{"compound": "alpha-quartz SiO2", "space_group": "P3221", "system": "P on Si's site next to S on O's site, charge +1, C1 symmetry, atom: the defect's P, with 3 O and 1 S as neighbours", "method": "DFT-r2SCAN", "single-atom spring constant k_max along the stiffest direction with all other atoms clamped [eV/Å²]": 64.4, "middle eigenvalue of the on-site force-constant matrix with all other atoms held fixed [eV/Å²]": 58.3, "on-site force constant along the softest direction (all other atoms fixed) [eV/Å²]": 42.3}
{"compound": "4H-SiC", "system": "complex formed by interstitial hydrogen and scandium incorporated on the silicon sublattice, 4H polytype, charge 0, Cs symmetry, atom: the defect's H, with 1 C as neighbours", "method": "DFT-r2SCAN", "single-atom spring constant k_max along the stiffest direction with all other atoms clamped [eV/Å²]": 33.9, "middle eigenvalue of the on-site force-constant matrix with all other atoms held fixed [eV/Å²]": 3.65, "on-site force constant along the softest direction (all other atoms fixed) [eV/Å²]": 3.28, "harmonic zero-point energy difference (H minus D) [meV]": 88}
{"compound": "diamond cubic Si", "system": "complex formed by interstitial oxygen and interstitial fluorine, charge +1, C1 but nearly Cs symmetry, atom: the defect's O, with 2 Si as neighbours", "method": "DFT-r2SCAN", "single-atom spring constant k_max along the stiffest direction with all other atoms clamped [eV/Å²]": 52.0, "middle eigenvalue of the on-site force-constant matrix with all other atoms held fixed [eV/Å²]": 10.1, "on-site force constant along the softest direction (all other atoms fixed) [eV/Å²]": 2.48}
{"compound": "monoclinic HfO₂", "system": "complex formed by interstitial hydrogen and nitrogen incorporated on the oxygen sublattice, charge +2, at a 3-fold site of O, C1 symmetry, atom: the defect's N, with 1 H, 1 O and 2 Hf as neighbours", "method": "DFT-r2SCAN", "single-atom spring constant k_max along the stiffest direction with all other atoms clamped [eV/Å²]": 50.8, "middle eigenvalue of the on-site force-constant matrix with all other atoms held fixed [eV/Å²]": 25.6, "on-site force constant along the softest direction (all other atoms fixed) [eV/Å²]": 15.3}
{"compound": "β-Si3N4", "space_group": "P63/m", "system": "interstitial O, charge +1, C1 symmetry, atom: the defect's O, with 1 N and 1 Si as neighbours", "method": "DFT-r2SCAN", "single-atom spring constant k_max along the stiffest direction with all other atoms clamped [eV/Å²]": 63.1, "middle eigenvalue of the on-site force-constant matrix with all other atoms held fixed [eV/Å²]": 13.3, "on-site force constant along the softest direction (all other atoms fixed) [eV/Å²]": 5.93}
{"compound": "wurtzite GaN", "space_group": "No. 186", "system": "complex formed by the gallium vacancy and fluorine incorporated on the nitrogen sublattice, charge 0, C1 but nearly Cs symmetry, atom: the defect's F, with 3 Ga as neighbours", "method": "DFT-r2SCAN", "single-atom spring constant k_max along the stiffest direction with all other atoms clamped [eV/Å²]": 6.53, "middle eigenvalue of the on-site force-constant matrix with all other atoms held fixed [eV/Å²]": 5.59, "on-site force constant along the softest direction (all other atoms fixed) [eV/Å²]": 3.79}
{"compound": "β-Ga2O3", "space_group": "C2/m", "system": "N on O's site next to interstitial H, charge 0, at a 3-fold site of O, Cs symmetry, atom: the defect's N, with 1 H and 3 Ga as neighbours", "method": "DFT-r2SCAN", "single-atom spring constant k_max along the stiffest direction with all other atoms clamped [eV/Å²]": 43.5, "middle eigenvalue of the on-site force-constant matrix with all other atoms held fixed [eV/Å²]": 27.3, "on-site force constant along the softest direction (all other atoms fixed) [eV/Å²]": 26.1}
{"compound": "monoclinic ZrO2", "space_group": "P21/c", "system": "Cl on O's site next to interstitial H, charge 0, at a 3-fold site of O, C1 symmetry, atom: the defect's H, with 2 Zr, 2 O and 1 Cl as neighbours", "method": "DFT-r2SCAN", "single-atom spring constant k_max along the stiffest direction with all other atoms clamped [eV/Å²]": 8.46, "middle eigenvalue of the on-site force-constant matrix with all other atoms held fixed [eV/Å²]": 4.43, "on-site force constant along the softest direction (all other atoms fixed) [eV/Å²]": 2.87, "harmonic zero-point energy difference (H minus D) [meV]": 62}
{"compound": "monoclinic InGaZnO₄", "space_group": "No. 10", "system": "complex formed by the oxygen vacancy and aluminum incorporated on the gallium sublattice, Ga and Zn ordered in rows, charge +2, C1 symmetry, atom: the defect's Al, with 4 O as neighbours", "method": "DFT-r2SCAN", "remark": "the structure may be metastable in r2SCAN", "single-atom spring constant k_max along the stiffest direction with all other atoms clamped [eV/Å²]": 31.9, "middle eigenvalue of the on-site force-constant matrix with all other atoms held fixed [eV/Å²]": 29.8, "on-site force constant along the softest direction (all other atoms fixed) [eV/Å²]": 22.0}
{"compound": "cubic AlAs", "system": "interstitial hydrogen, charge +1, Cs but nearly C3v symmetry, atom: the defect's H, with 1 As and 1 Al as neighbours", "method": "DFT-r2SCAN", "single-atom spring constant k_max along the stiffest direction with all other atoms clamped [eV/Å²]": 16.8, "middle eigenvalue of the on-site force-constant matrix with all other atoms held fixed [eV/Å²]": 0.30, "on-site force constant along the softest direction (all other atoms fixed) [eV/Å²]": 0.28, "harmonic zero-point energy difference (H minus D) [meV]": 48}
{"compound": "diamond-cubic Ge", "system": "boron on a lattice site, at the measured lattice, charge -1, Td symmetry, atom: the defect's B, with 4 Ge as neighbours", "method": "DFT-r2SCAN", "single-atom spring constant k_max along the stiffest direction with all other atoms clamped [eV/Å²]": 10.8, "middle eigenvalue of the on-site force-constant matrix with all other atoms held fixed [eV/Å²]": 10.8, "on-site force constant along the softest direction (all other atoms fixed) [eV/Å²]": 10.8}
{"compound": "bixbyite In₂O₃", "space_group": "No. 206", "system": "nitrogen incorporated on the oxygen sublattice, charge 0, C1 symmetry, atom: the defect's N, with 4 In as neighbours", "method": "DFT-r2SCAN", "single-atom spring constant k_max along the stiffest direction with all other atoms clamped [eV/Å²]": 18.4, "middle eigenvalue of the on-site force-constant matrix with all other atoms held fixed [eV/Å²]": 10.2, "on-site force constant along the softest direction (all other atoms fixed) [eV/Å²]": 6.41}
{"compound": "monoclinic HfZrO₄", "space_group": "No. 7", "system": "complex formed by interstitial hydrogen and gallium incorporated on the hafnium sublattice, polar orthorhombic phase, Hf and Zr in alternate (001) planes, charge 0, C1 symmetry, atom: the defect's H, with 1 O, 1 Zr and 1 Hf as neighbours", "method": "DFT-r2SCAN", "single-atom spring constant k_max along the stiffest direction with all other atoms clamped [eV/Å²]": 42.0, "middle eigenvalue of the on-site force-constant matrix with all other atoms held fixed [eV/Å²]": 4.33, "on-site force constant along the softest direction (all other atoms fixed) [eV/Å²]": 1.38, "harmonic zero-point energy difference (H minus D) [meV]": 89}
{"compound": "zinc-blende GaAs", "space_group": "F-43m", "system": "N on As's site next to interstitial H, charge +1, C3v symmetry, atom: the defect's H, with 1 N as neighbours", "method": "DFT-r2SCAN", "single-atom spring constant k_max along the stiffest direction with all other atoms clamped [eV/Å²]": 38.2, "middle eigenvalue of the on-site force-constant matrix with all other atoms held fixed [eV/Å²]": 2.66, "on-site force constant along the softest direction (all other atoms fixed) [eV/Å²]": 2.66, "harmonic zero-point energy difference (H minus D) [meV]": 86}
{"compound": "molybdenite (MoS₂)", "space_group": "No. 194", "system": "complex formed by interstitial hydrogen and carbon incorporated on the sulfur sublattice, 2H polytype, at the measured lattice, charge -1, C3v symmetry, atom: the defect's C, with 1 H and 3 Mo as neighbours", "method": "DFT-r2SCAN", "single-atom spring constant k_max along the stiffest direction with all other atoms clamped [eV/Å²]": 48.4, "middle eigenvalue of the on-site force-constant matrix with all other atoms held fixed [eV/Å²]": 14.5, "on-site force constant along the softest direction (all other atoms fixed) [eV/Å²]": 14.3}
{"compound": "alpha-Al₂O₃", "system": "nitrogen incorporated on the oxygen sublattice, charge 0, C2 symmetry, atom: the defect's N, with 4 Al as neighbours", "method": "DFT-r2SCAN", "single-atom spring constant k_max along the stiffest direction with all other atoms clamped [eV/Å²]": 25.2, "middle eigenvalue of the on-site force-constant matrix with all other atoms held fixed [eV/Å²]": 19.0, "on-site force constant along the softest direction (all other atoms fixed) [eV/Å²]": 10.7}